hybrid DFT (HSE06) gives hexagonal IrCo2Ni in #187 (remark: doubtful: it includes the strain energy of another functional's geometry) a formation energy per atom of -0.05 eV atom⁻¹.